Simulation summary

r2SCAN gives platinum germanide (Pt$_{5}$Ge$_{2}$) [C2/c] a mass density of 16.40 g/cm3, a signed distance to the hull of all other phases (positive above) of 3 meV atom⁻¹, an energy of cohesion of 5.53 eV per atom and a D(E$_{F}$) of 0.47 per eV per atom.
r2SCAN predicts that silica [I4/mmm] has a mass density of 1.64 g/cm3, a signed distance to the hull of all other phases (positive above) of 21 meV atom⁻¹ and an energy of cohesion of 6.45 eV per atom. Experiment gives SiO2 (amorphous, fused quartz fiber) a density of 2.2 g/cm³. Experiment gives SiO2 (quartz, P3121) a cohesive energy of 1851 kJ/mol (0 K).
r2SCAN predicts that CsPaAs2 [P-3m1] has a mass density of 6.30 g/cm3, a signed distance to the hull of all other phases (positive above) of 46 meV atom⁻¹ and an energy of cohesion of 4.16 eV per atom.
r2SCAN predicts that the Lu-Y-Ni compound Lu$_{3}$Y$_{3}$Ni$_{2}$ [Pmc2$_{1}$] has a mass density of 7.49 g/cm3, a signed distance to the hull of all other phases (positive above) of 13 meV atom⁻¹, an energy of cohesion of 4.55 eV per atom and a D(E$_{F}$) of 0.89 per eV per atom.
r2SCAN predicts that Ba2LuBO2N2 [P4/mmm] has a mass density of 6.24 g/cm3, a signed distance to the hull of all other phases (positive above) of 6 meV atom⁻¹ and an energy of cohesion of 5.97 eV per atom.
r2SCAN predicts that the Ru-Ir-Zn compound RuIr$_{3}$Zn$_{12}$ [P$\bar{6}$m2] has a mass density of 11.19 g/cm3, a signed distance to the hull of all other phases (positive above) of 45 meV atom⁻¹, an energy of cohesion of 3.04 eV per atom and a D(E$_{F}$) of 0.36 per eV per atom.
r2SCAN predicts that Pt3GaSi5 [P-1] has a mass density of 9.12 g/cm3, a signed distance to the hull of all other phases (positive above) of -1 meV atom⁻¹, an energy of cohesion of 5.31 eV per atom and a D(E$_{F}$) of 0.15 per eV per atom.
r2SCAN predicts that Li$_{2}$Cu$_{2}$SiTe$_{3}$Se [Pnma] has a mass density of 4.94 g/cm3, a signed distance to the hull of all other phases (positive above) of 62 meV atom⁻¹ and an energy of cohesion of 3.28 eV per atom.
r²SCAN+rVV10 gives ZnIn2S4 [P21/m] a mass density of 4.39 g/cm3, a signed distance to the hull of all other phases (positive above) of 13 meV atom⁻¹ and an energy of cohesion of 3.58 eV per atom. In the lab, ZnIn2S4 (layered hexagonal) shows a density of 4.38 g/cm³.
LDA gives the Y-Ir compound Y$_{23}$Ir$_{20}$ [P$\bar{3}$m1] a mass density of 11.38 g/cm3, a signed distance to the hull of all other phases (positive above) of 18 meV atom⁻¹ and a D(E$_{F}$) of 0.23 per eV per atom.
r2SCAN predicts that molybdenum aluminum silicide (MoAlSi) [I4mm] has a mass density of 5.86 g/cm3, a signed distance to the hull of all other phases (positive above) of 108 meV atom⁻¹, an energy of cohesion of 4.94 eV per atom and a D(E$_{F}$) of 0.68 per eV per atom.
r2SCAN gives lithium gadolinium magnesium nitride (LiGdMgN$_{2}$) [P3m1] a mass density of 5.82 g/cm3, a signed distance to the hull of all other phases (positive above) of 28 meV atom⁻¹ and an energy of cohesion of 4.53 eV per atom.
r2SCAN gives hafnium nickel silver telluride (Hf$_{4}$NiAg$_{2}$Te) [Cmcm] a mass density of 11.40 g/cm3, a signed distance to the hull of all other phases (positive above) of 152 meV atom⁻¹, an energy of cohesion of 5.03 eV per atom and a D(E$_{F}$) of 0.36 per eV per atom.
r2SCAN gives Y$_{2}$HfSnW$_{2}$O$_{12}$ [P2] a mass density of 7.77 g/cm3, a signed distance to the hull of all other phases (positive above) of 68 meV atom⁻¹ and an energy of cohesion of 6.68 eV per atom.
r2SCAN gives Co3SbTe3Se2 [P21] a mass density of 7.67 g/cm3, a signed distance to the hull of all other phases (positive above) of 24 meV atom⁻¹, an energy of cohesion of 3.39 eV per atom and a D(E$_{F}$) of 0.25 per eV per atom.
r2SCAN predicts that TbNiSiH2 [P63/mmc] has a mass density of 7.36 g/cm3, a signed distance to the hull of all other phases (positive above) of 56 meV atom⁻¹ and a D(E$_{F}$) of 0.26 per eV per atom.
r²SCAN+rVV10 predicts that cadmium beryllium selenide (CdBeSe$_{2}$) [Pna2$_{1}$] has a mass density of 5.28 g/cm3, a signed distance to the hull of all other phases (positive above) of 20 meV atom⁻¹ and an energy of cohesion of 3.47 eV per atom.
r2SCAN gives scandium titanium oxide (Sc$_{2}$Ti$_{5}$O$_{13}$) [Cmcm] a mass density of 3.76 g/cm3, a signed distance to the hull of all other phases (positive above) of 19 meV atom⁻¹ and an energy of cohesion of 6.86 eV per atom.
r2SCAN gives PbCd$_{3}$Si$_{2}$O$_{9}$ [P2$_{1}$/c] a mass density of 6.40 g/cm3, a signed distance to the hull of all other phases (positive above) of -2 meV atom⁻¹ and an energy of cohesion of 4.68 eV per atom.
r2SCAN gives GeSi$_{2}$O$_{6}$ [C2/c] a mass density of 3.24 g/cm3, a signed distance to the hull of all other phases (positive above) of 32 meV atom⁻¹ and an energy of cohesion of 5.95 eV per atom.
r²SCANh gives Ag$_{23}$PbZnO$_{4}$(PO$_{4}$)$_{7}$ [P1] a mass density of 6.55 g/cm3.
r2SCAN predicts that barium zirconium tungsten oxide (Ba$_{2}$ZrWO$_{6}$) [Fm$\bar{3}$m] has a mass density of 7.62 g/cm3, a signed distance to the hull of all other phases (positive above) of 80 meV atom⁻¹, an energy of cohesion of 6.56 eV per atom and a D(E$_{F}$) of 0.23 per eV per atom.
r2SCAN gives TiMoGa2Ge2 [P1] a mass density of 7.69 g/cm3, an energy of cohesion of 4.24 eV per atom and a D(E$_{F}$) of 0.358 per eV per atom.
r2SCAN predicts that Na3Li12MgV15SiO48 [P1] (no spin) has a mass density of 2.98 g/cm3 and an energy of cohesion of 5.47 eV per atom.